First-principles data

The band of the bend of NH bonded to two Si (the higher in wavenumber of 2 such; one mode per cell) at the reacting site before the step N-MoF5* + N2H4 → N-MoF4(NHNH2)* + HF (earlier: MoF6 binds at N-H and loses F as HF; one surface proton had also moved) on β-Si₃N₄(0001) covered with NH₂ (6.0 nm⁻²) and NH (6.0 nm⁻²) (1.5 nm² per periodic cell) was studied in PBEsol (remark: not checked against measurements; rough, from few k-points), where its integrated IR absorption intensity per cell, summed over both in-plane polarisations equals 200 km/mol.

Within PBEsol ΔSCF on r2SCAN+rVV10 geometries, a surface Si atom (bonded to Si and 2 Ge, and to O of the adsorbate; 4.6 Å below the adsorbate-free surface's top heavy atom) beside reacted O3 (split into 2 × O (on Si) and O (on Ge and Si)) on (2×1)-reconstructed Si₀.₅Ge₀.₅(100) with each dimer atom capped by a single Cl (surface coverage 0.82 nm⁻²) (remark: one random arrangement of the alloy; other products may be lower) is found to have a Si 2p3/2 binding energy (referenced to the vacuum level of the adsorbate-free surface, calibrated to one measured line) of 106.14 eV and a ΔE_B(Si 2p3/2) relative to the substrate line of 0.78 eV.

Within r2SCAN+rVV10, m-phase Hf₀.₅Zr₀.₅O₂ (P21/c) with a tin content of 6.25% of all cations (epitaxial constraint: polar phase (111), biaxial strain +2%, orientation of lowest energy for this phase, 1 SQS, Hf₁₅Zr₁₅Sn₂O₆₄) (remark: not checked against measurements) is found to have a calculated E_g (counting any defect levels) of 4.40 eV.

An O atom (neighbours Ga at 1.79 Å (which has 4 O), Ga at 1.95 Å (4 O), Zn at 1.99 Å (4 O); 2.53 Å from the defect) at an O vacancy holding one H (charge -1; as H on metal; the missing O was bonded to 3 Ga; nearest metals Ga at 1.5 Å, Ga at 2.0 Å, Zn at 2.7 Å, Ga at 2.8 Å and Zn at 3.4 Å) in Ga-Zn-O in the amorphous phase (Ga:Zn at. ratio 2:1) was studied in r2SCAN ΔSCF (remark: not checked against measurements; a learned potential made the glass; metals trap two of the electrons; without the cell's charged background, about 0.2 eV higher per unit of positive charge), where its E_B(O 1s) − ⟨E_B(O 1s, defect-free film)⟩ equals -0.72 eV.

HO₂⁻ oxidation of the Si-Si bond in SiF₃-SiF₃, a cluster model of silicon, in water (multistep oxidation in 1 M etchant with 3 extra explicit solvent waters) was studied in PBE0-D3(BJ)/SMD//B3LYP-D4 (remark: this method missed its lab check), where its ΔG_PC relative to isolated reactants (T = 25 °C) equals -646.9 kJ/mol.

A Zn atom (neighbours O at 1.96, 2.05, 2.12 and 2.30 Å; H at 1.74 Å; nearest metal Zn at 2.82 Å; 1.74 Å from the defect) at an O vacancy holding one H (charge +1; as H on metal; the missing O was bonded to 2 In and 1 Zn; nearest metals Zn at 1.9 Å, In at 2.2 Å, In at 2.5 Å, Zn at 3.2 Å and In at 3.2 Å) in In-Zn-O in the amorphous phase (In:Zn at. ratio 5:1) was studied in LAK on r2SCAN geometries (remark: such values missed their lab check; a learned potential made the glass), where its ⁶⁷Zn quadrupole coupling C_Q (eQV_zz/h) equals -12.8 MHz and its quadrupole asymmetry parameter η equals 0.54.

WF₄(OH)₂²⁻ (aq) (octahedral triplet, two unpaired electrons) was studied in B3LYP-D4/C-PCM with no outer waters, where its shortest tungsten–fluorine bond length equals 2.023 Å, its length of the longest tungsten–fluorine bond equals 2.052 Å and its W–O(hydroxide) bond distance equals 1.984 Å.

Within r2SCAN, Zn2SnO4 (P4122) with Hf on 3.12% of the Zn sites (7.7×10²⁰ cm⁻³) (periodic array of neutral dopants, site beside 6 O, at the undoped r2SCAN lattice, site symmetry 2) (remark: not checked against measurements) is found to have an average Hf nearest-neighbor distance of 2.083 Å, a min. NN distance of Hf of 2.010 Å, a largest distance from Hf to a nearest neighbor of 2.167 Å, a displacement Δr of Hf relative to the host lattice site of 0.06 Å and an average nearest-neighbor distance of the replaced atom in the undoped crystal of 2.123 Å.

Within r2SCAN, an O atom (bonded to 3 Ga; 3.68 Å from the defect) at interstitial H (charge +1; as a hydroxyl; nearest metals Ga at 2.4 Å, Ga at 2.4 Å, Ga at 2.8 Å, Ga at 3.0 Å and Ga at 3.3 Å) in am-Ga₂O₃ (remark: such values missed their lab check; a learned potential made the glass) is found to have a ¹⁷O C_Q of 5.92 MHz and a quadrupole asymmetry parameter η of 0.44.

Within PBEsol, the open step along [11-2] on the Ti-ended (111) surface of titanium nitride (space group Fm3̄m, #225) (step one layer high on the unreconstructed (153) vicinal surface (terrace width 4.5 Å), edge termination lowest in PBEsol energy at midway μ, least-coordinated atom Ti, 3-fold, N-rich by 1 atom per period relative to bulk and terrace stoichiometry) (remark: such dipoles came out smaller than the few measured ones) is found to have a dipole moment per step-edge period μ_step (positive for a work function decrease) of 1.001 D.

A C atom (in C6H16HfN2O; bonded to 2 H, N and C; one of 2 alike) of the adsorbed product of the step O-Hf(NEtMe)3* + O → O-HfO(NEtMe)2* + NEtMe (earlier: Hf(NEtMe)4 binds at O-H and loses NEtMe as HNEtMe) on silanol-terminated SiO₂ (α-cristobalite, (101) face) with 4.9 single ≡Si–OH sites per nm² (surface coverage 0.61 nm⁻²) was studied in r2SCAN ΔSCF on r2SCAN+rVV10 geometries (remark: its lab check passed, but had no case like this; the product may have lower forms), where its C 1s binding energy (referenced to the vacuum level of the adsorbate-free surface, calibrated to one measured line) equals 291.41 eV.

An In atom (bonded to 5 O; 2.82 Å from the defect) at interstitial H (charge -1; as a hydroxyl; nearest metals Zn at 2.4 Å, In at 2.5 Å, In at 2.5 Å, Ga at 2.7 Å and Ga at 2.7 Å) in amorphous InGaZnO_x (In/Ga/Zn molar ratio 2/3/1) was studied in r2SCAN (remark: such values missed their lab check, which had only other elements; a learned potential made the glass; metals trap two of the electrons, and in HSE06 such forms are almost never as stable as charge +1), where its nuclear quadrupole interaction constant C_Q(¹¹⁵In) equals 167 MHz and its quadrupole asymmetry parameter η equals 0.50.